DFT results

[HSE06 hybrid DFT] monoclinic hafnium oxide, complex formed by a Ca atom occupying a Hf lattice site and a Nb atom occupying a Hf lattice site (Ca(Hf)–Nb(Hf)), charge 0, spin 1/2, about C1 symmetry, nucleus: Hf with 7 O at 2.04 to 2.25 Å, 3.79 Å from the atom with the most spin (remark: this charge is never the stable one; the isotropic part lacks core polarization): ¹⁷⁷Hf A-tensor eigenvalue of smallest magnitude = -2.91 MHz, intermediate-magnitude principal value of the ¹⁷⁷Hf hyperfine tensor = -3.02 MHz, principal component of A(¹⁷⁷Hf) with the largest absolute value = -3.11 MHz